isolated neutral Ge–Cs atom pair, pair energy minus the sum of the isolated-atom energies, lowest state found | scalar-relativistic LDA (remark: not checked against measurements) | interaction energy (2.2 Å apart): 0.954 eV | interaction energy (2.4 Å apart): -0.223 eV | interaction energy (2.6 Å apart): -1.048 eV | interaction energy (2.8 Å apart): -1.586 eV
zinc blende GaN with Y on 50% of the cation sites, stress-free, one quasi-random Ga24Y24N48 cell | HSE06 on r²SCAN+rVV10 geometries (remark: this method missed its lab check) | theoretical band gap (counting any defect levels): 2.80 eV
clean W(110), bis(ethylbenzene)molybdenum adsorbed on a full inhibitor layer of acetylacetone (enol) (bound by Hacac → C5H7O2* + ½ H2; 2.7 per nm²), less one molecule per cell,, A = 1.48 nm² per cell | optB88-vdW//r²SCAN+rVV10 (remark: not checked against measurements) | molecular adsorption energy (negative if bound): -0.81 eV
low-cristobalite SiO2(101) with surface chlorine at an areal density of 4.9 nm⁻², surface Si atom (bonded to 3 O, and to O of the adsorbate; 2.4 Å below the adsorbate-free surface's top heavy atom) beside reacted atomic O (turned into ClO (with Cl from the slab, on Si)), coverage 0.61 × 10¹⁴ cm⁻² | r²SCAN on r²SCAN+rVV10 geometries (remark: other products may be lower) | Bader charge of Si (ground state): 3.22 e | Bader charge of Si (with the core hole, counting its charge): 3.48 e
A-type La2O3, Y atom occupying a La lattice site, global-minimum configuration found for each charge state | DD-r²SCAN (remark: the supercell may bias an open shell's anisotropy; not checked against measurements) | slope of the formation energy with tensile biaxial strain in the (001) plane (charge +1, Fermi level at the valence band top): 24 meV/% | slope of the formation energy with tensile strain under uniaxial stress along [100] (charge +1, Fermi level at the valence band top, minimum over orientations): -9 meV/% | slope of the formation energy with tensile strain under uniaxial stress along [100] (charge +1, Fermi level at the valence band top, maximum over orientations): 16 meV/%
ZnTe in F-43m, interstitial Cu at the intrinsic stacking fault on (111), defect charge of +1 | r2SCAN meta-GGA | Bader charge of Cu (on the lowest site in the fault): 0.20 e | distance from Cu to its nearest atom (on the lowest site in the fault): 2.59 Å | Bader charge of Cu (far from the fault): 0.21 e | distance from Cu to its nearest atom (far from the fault): 2.59 Å
amorphous BN (sp²-bonded) containing one interstitial Ga atom, +1 charge state, average over supercells | r2SCAN meta-GGA (remark: the glass is a bond-switching model) | Bader charge of Ga (at the start of migration): 0.93 e | net spin moment (at the start of migration): 0 μB | distance from Ga to its nearest atom (at the start of migration): 2.01 Å | strain energy of the glass (at the start of migration): -0.01 eV
hydroxylated α-Al2O3 (0001) facet with bridge-bonded OH at a surface concentration of 15.3/nm², Cl atom (in Cl3Ti; bonded to Ti; accepting an H bond from O; Cl-Ti 2.34 Å) of the adsorbed product of the step O-H* + TiCl4 → O-TiCl3* + HCl, coverage 0.73 × 10¹⁴ cm⁻² | HSE06 ΔSCF on r²SCAN+rVV10 geometries (remark: its lab check passed, but had no case like this; the product may have lower forms) | core-level Cl 2p3/2 binding energy (from the vacuum level of the adsorbate-free surface, calibrated to one measured line): 202.05 eV
aqueous reaction Si(NH2)3-NHSiH3 + HF + H3PO4 (Si–N cleavage, silicon nitride cluster model), 3 additional explicit water molecules, 1 M preassociated etchant, associative pathway | PBE0-D3(BJ)/SMD//B3LYP-D4 (remark: this method missed its lab check; in ωB97M-V/SMD it lies below a neighboring minimum, so is no barrier from that side) | Gibbs energy of the second transition state relative to the separated reactants (H transfer, 25 °C): -84.1 kJ/mol | Gibbs energy of the fourth transition state relative to the separated reactants (H transfer, 25 °C): -101.0 kJ/mol
wurtzite AlN with Zr on 6.25% of the cation sites and compensating vacancies on 2.08% of the cation sites, (0001) film at +1% biaxial strain, one quasi-random Al44Zr3N48 cell, single domain | r²SCAN+rVV10 (remark: not checked against measurements) | piezoelectric constant e33: 2.25 C/m² | piezoelectric constant e31: -0.56 C/m² | piezoelectric constant e15: -0.22 C/m² | piezoelectric constant e31,f of a clamped film: -1.41 C/m²
Ti adatom on Cu(111), not reacted with the substrate | RPBE (remark: the same calculation in r2SCAN+rVV10 missed its lab check) | binding energy against the free atom (positive if bound): 2.95 eV
adsorbate-free β-Si3N4(0001), O atom (bonded to C, and to Si of the surface) of intact adsorbed CO, coverage 0.67 × 10¹⁴ cm⁻² | PBEsol ΔSCF on r²SCAN+rVV10 geometries (remark: not checked against measurements; the surface is metastable, as it has a lower form; less sure, as electrons probably drifted into a level that the hole pulls down) | core-level O 1s binding-energy shift (relative to O bonded to C in gaseous CO): -4.18 eV
the gas-phase reaction TiF4(PMe3) → TiF4 + PMe3 | a collision-limit estimate on ωB97M-V//PBE0-D3(BJ) (remark: not checked against measurements) | log10 of an upper bound on the high-pressure rate constant in s⁻¹ (200 °C): 11.0 | log10 of an upper bound on the high-pressure rate constant in s⁻¹ (300 °C): 12.2 | log10 of an upper bound on the high-pressure rate constant in s⁻¹ (400 °C): 13.0
the gas-phase ligand exchange MoOCl3 + SiH3N(CH3)2 → MoO(N(CH3)2)Cl2 + SiH3Cl | PW6B95-D3(BJ)//ωB97X-D3(BJ) (remark: not checked against measurements) | reaction enthalpy at 298 K: -43.9 kJ/mol
gaseous RuFCl3⁺, doublet, cation of: trichlorofluororuthenium | r²SCAN-D4//ωB97X-D3(BJ) | electronic energy of the quartet relative to the doublet: 0.09 eV
the aqueous cleavage of the Si-O bond of Si(OH)3-OB(OH)3⁻ (a cluster model of borosilicate glass) by HF2⁻, 3 further explicit waters, etchant at 1 mol/L, associative path | r²SCAN-D4/SMD//B3LYP-D4 (remark: this method missed its lab check; continuum solvation is poor at so high a charge) | Gibbs energy of the reactant complex relative to the separated reactants (25 °C): -7.7 kJ/mol | Gibbs energy of the first transition state relative to the separated reactants (Si-F forms, 25 °C): 45.2 kJ/mol | Gibbs energy of the intermediate relative to the separated reactants (adduct, 25 °C): 35.6 kJ/mol | Gibbs energy of the second transition state relative to the separated reactants (Si-O breaks and 2 H transfers, 25 °C): 42.8 kJ/mol | Gibbs energy of the product complex relative to the separated reactants (25 °C): -10.3 kJ/mol